DFT results

the gas-phase dissociative ionization e⁻ + B(OMe) → B⁺ + OCH3 + 2 e⁻ was studied in PBE0-D3(BJ)//ωB97X-D3(BJ) (remark: not checked against measurements), where its 0 K thermochemical threshold energy equals 14.75 eV. the gas-phase ion-pair formation e⁻ + SiH2Ph → SiH2⁻ + Ph⁺ + e⁻ was studied in ωB97M-V//ωB97X-D3(BJ) (remark: not checked against measurements), where its 0 K thermochemical threshold energy equals 10.26 eV. P on Ni's site in NiAl [Pm-3m] was studied in LAK + defect scattering theory (remark: not checked against measurements), where its dρ_0/dc (c → 0) equals 8.52 μΩ cm per at.%. Within ωB97M-V//ωB97X-D3(BJ), the gas-phase protolysis Rh(acac)(cod) + CH3OH → Rh(CH3O)(cod) + Hacac (Hacac: acetylacetone (enol), acac: acetylacetonate, cod: 1,5-cyclooctadiene) (remark: this method missed its lab check on transition metals' reaction enthalpies) is found to have an enthalpy of reaction at 298 K of 134.0 kJ mol⁻¹, a ΔG_rxn (100 °C, 1 bar) of 124.3 kJ mol⁻¹, a ΔG_rxn (200 °C, 1 bar) of 121.4 kJ mol⁻¹, a ΔG_rxn (300 °C, 1 bar) of 118.3 kJ mol⁻¹ and a ΔG_rxn (400 °C, 1 bar) of 115.3 kJ mol⁻¹. anatase TiO2 with 1 Si for Ti in 16 formula units (stress-free, space group P-4m2) was studied in r2SCAN+rVV10 (remark: not checked against measurements), where its average length of the bonds to titanium equals 1.942 angstrom, its shortest Ti bond length equals 1.911 angstrom, its CN_eff(Ti) equals 5.9, its maximum atomic displacement of Ti relative to its ideal position equals 0.08 angstrom, its average length of the bonds to silicon equals 1.807 angstrom and its shortest Si bond length equals 1.771 angstrom. The ligand transfer F* + BCl3 → Cl* + BFCl2, which hands Cl to a top Zr atom (originally bonded to 5 F and 3 O) on fluorinated m-ZrO2(-111), F areal density 18.0 × 10¹⁴ cm⁻² (1.33 nm² cell) was studied in transition-state theory on ωB97M-V//r2SCAN+rVV10 (remark: r2SCAN+rVV10 missed its lab check on barriers; a higher saddle may lie on the way; the starting site has a lower form; the surface is metastable, as it has a lower form), where its log10 r (r in s⁻¹ per free site) from the gas phase at 1 Torr, 150 °C equals 1.4, its log10 r (r in s⁻¹ per free site) from the gas phase at 1 Torr, 250 °C equals 1.3, its log10 r (r in s⁻¹ per free site) from the gas phase at 1 Torr, 350 °C equals 1.3, its log10 of the unimolecular rate constant in s⁻¹ at 150 °C, adsorbed state to transition state equals 7.1, its log10 of the unimolecular rate constant in s⁻¹ at 250 °C, adsorbed state to transition state equals 7.9 and its log10 of the unimolecular rate constant in s⁻¹ at 350 °C, adsorbed state to transition state equals 8.5. GaAs (F-43m) with Se on 1.56% of the As sites (3.4×10²⁰ cm⁻³) (periodic array of neutral dopants, at the undoped r2SCAN lattice, no spin-orbit coupling) was studied in TASK on r2SCAN geometries (remark: not checked against measurements), where its Fermi-surface band velocity as a fraction of the undoped band's, corrected for folding by the dopant superlattice equals 0.97, its Bloch spectral weight of the unfolded band at the Fermi level E_F equals 98 %, its Se-projected weight of the band at E_F equals 3.5 % and its projected weight of the undoped band on the atom to be replaced, at the Fermi surface equals 0.6 %. the fcc Cu(111) / about 10 Å of melt-quenched Ta2N / fcc Cu(111) junction (the lowest in energy of 3 small samples, listed from the bottom up, close-packed rows parallel, the two leads twinned) was studied in r2SCAN + Landauer transport (remark: this method missed its lab check on sharp joins of pure metals; a learned potential made the glass), where its specific resistance equals 2.77 fΩ m², its R̄ equals 75.6 % and its area-normalised Landauer conductance, G/A equals 0.2725 ×10¹⁵ S/m². N_O in amorphous In-Ga-Zn-O (In:Ga:Zn = 4:2:3) (at an O site originally bonded to Ga at 1.89 Å, Ga at 1.92 Å, In at 2.29 Å, In at 2.30 Å, Fermi level at the conduction band minimum, against ½N2 and ½O2) was studied in r²SCAN (remark: a learned potential made the glass; not checked against measurements, and a related check on crystals missed; one site in one model), where its formation energy in charge state +1 equals 4.83 eV and its formation energy in charge state -1 equals 3.75 eV. atomic S adsorbed on Ru(0001), with a quarter layer of O in hcp hollows (2×2) (coverage 0.99 per nm²) was studied in r2SCAN+rVV10 (remark: not checked against measurements), where its adsorption energy, negative when adsorption is favourable equals -5.43 eV. the aqueous equilibrium [AuCl2(H2O)2]⁺ + Cl⁻ ⇌ [AuCl3(H2O)] + H2O was studied in r2SCAN-D4/SMD//B3LYP-D4 with no outer waters (remark: the same calculation in ωB97M-V/SMD missed its lab check; the method's mean absolute error on like measurements is 8.8 log units), where its log10 of the association constant at 25 °C equals 20.0. Within rev-vdW-DF2, B out-diffusion at the stepped Mo(321) surface (1.8 B atoms/nm², from its most stable site 2.15 to 4.3 Å deep to that up to 2.15 Å deep) (remark: not checked against measurements) is found to have an overall activation energy (no ZPE) of 1.25 eV, a ZPE correction to the activation energy of -0.04 eV and a preexponential factor A at 300 °C of 9e+12 s⁻¹. Interstitial Sn in 3C-carborundum [No. 216] (in the lowest form on its migration path) was studied in GGA-PBEsol (remark: a rival form or path lies close; not checked against measurements), where its P_min (q = +4, E_F at VBM), lowest principal value of the elastic dipole tensor P_ij (P > 0 for expansion) equals 27.4 eV, its second-largest principal value of the elastic dipole tensor P_ij at q = +4 with the Fermi level at the valence band edge (positive sign for expansion) equals 27.7 eV and its maximum principal elastic dipole, charge +4, E_F − E_VBM = 0 (positive for expansion) equals 27.7 eV. Within r²SCAN, an O atom (bonded to 1 In and 2 Ga at 1.83 to 2.16 Å) in a-InGaZnO4 (defect-free, quenched sample 5) (remark: such values missed their lab check; a learned potential made the glass) is found to have a ¹⁷O quadrupole coupling constant (C_Q) of 5.73 MHz and an asymmetry parameter η of the electric field gradient tensor of 0.04. Within r²SCAN, interstitial H in Ta2N (tantalum heminitride) [No. 162] (most stable site, H next to 6 Ta and 2 N) is found to have an energy quantum of the softest of the three localised hydrogen vibrations with the host held fixed of 60 meV, a H vibrational energy ħω (middle of three modes, frozen host lattice) of 61 meV and a vibrational quantum hν of H in a rigid host (stiffest of three modes) of 147 meV. Within r2SCAN+rVV10, wurtzite GaN doped with 50% Sc on the cation sites ((0001) film at +2% biaxial strain, one quasi-random Ga24Sc24N48 cell) is found to have a mean Born effective charge of gallium at right angles to the c axis of 2.79 e, a mean BEC of Ga along c of 2.92 e, a mean Born effective charge of scandium at right angles to the c axis of 3.07 e, a mean BEC of Sc along c of 3.46 e, a mean Born effective charge of nitrogen at right angles to the c axis of -2.93 e and a mean BEC of N along c of -3.19 e.